Simulation summary

[r2SCAN+D3(BJ)] Pt2Se3Te in P-3m1: density of states within about 0.4 eV of the Fermi level = 0.275 states/eV per atom
[DFT-PBEsol] CsW₂O₆ in Fd3̄m, biaxially strained by +1% in the (001) plane (remark: doubtful): density of states within about 0.4 eV of the Fermi level = 0.502 states/eV per atom
[DFT-r2SCAN] ordered Si₃.₅Ge₁.₅C₂ in R3m, biaxially strained by -2.25% in the (0001) plane: density of states within about 0.4 eV of the Fermi level = 0.237 states/eV per atom
[DFT-PBE] MnFe₂Ni₉ in Cmmm: density of states within about 0.4 eV of the Fermi level = 0.793 states/eV per atom, spin polarisation near the Fermi level = -34.34 %, largest spin moment on one atom = 3.183 μB
[SCAN] Ta2Al3C4 in P63/mmc: density of states within about 0.4 eV of the Fermi level = 0.130 states/eV per atom
[DFT-PBEsol] Si₈C₅Ge₃ in Pm, at a pressure of 10 GPa: density of states within about 0.4 eV of the Fermi level = 0.184 states/eV per atom
[DFT-r2SCAN] NbTi3O8 in Pmm2, +3% biaxial strain in the (100) plane: density of states within about 0.4 eV of the Fermi level = 0.509 states/eV per atom, energy relative to the unstrained cell = 19.48 meV/atom, mean in-plane stress, positive in tension = 5.864 GPa
[DFT-PBE] TiIrSi in Pnma, +2.4% uniaxial strain along [010]: density of states within about 0.4 eV of the Fermi level = 0.647 states/eV per atom
[DFT-r2SCAN] BaCuF₄ in Cmc2₁, ε = +2% along [100], all other strain components zero: density of states within about 0.4 eV of the Fermi level = 0.319 states/eV per atom
[PW91] Ni4Ag5Sn3 in P3m1: density of states within about 0.4 eV of the Fermi level = 0.515 states/eV per atom
[DFT-PBE] Fe₁₁Ni in P6̄m2, cell parameters taken from Ru₁₁Ni: density of states within about 0.4 eV of the Fermi level = 1.488 states/eV per atom, spin polarisation near the Fermi level = -76.56 %, largest spin moment on one atom = 2.752 μB
[DFT-PBEsol] Ta₅N₆ in P6₃/mcm, biaxially strained by +1% in the (0001) plane (remark: doubtful): density of states within about 0.4 eV of the Fermi level = 0.280 states/eV per atom